Simulation summary

Q: What does PBEsol give for Fe$_2$Si (diiron silicide) [No. 164] (uniaxially strained by -0.8% along [0001])?
A: The average transverse strain is 0.183 %.

Q: What does r²SCAN give for Cd1 Ga1 In1 O4 [No. 160] (in the InGaZnO$_4$ lattice)?
A: The mean nearest-neighbour distance is 1.965 Å and the Cd-site bond length averaged over the 4 nearest neighbours is 2.086 Å.

Q: What does HSE12s+SOC give for Al1 N2 O1 Ta1 [No. 99] (under 10 GPa)?
A: The bulk modulus K is 129 GPa.

Task: estimate the LAK result for TiSSe4O12 [P-1].
Answer: m$_h$* (harmonic average over directions) 1.256 m0

Q: What does r²SCAN give for Cr1 O6 Pb2 W1 [No. 225] (uniaxially strained by +0.8% along [110])?
A: The magnetic moment per atom is 0.20 Bohr magnetons per atom.

Q: What does HSE06 give for As3 B1 In4 Sb2 [No. 8] (+2% biaxial strain parallel to (001))?
A: The computed band gap E$_g$ is 0.17 eV.

Task: estimate the PBEsol result for Ga4BN4Sb [R3m].
Answer: cell volume per atom 13.0 A^3/atom

Q: What does HSEsol give for Nb12 Ta2 Ti1 [No. 87] (uniaxially strained by -0.75% along [001])?
A: The computed band gap E$_g$ is 0.00 eV.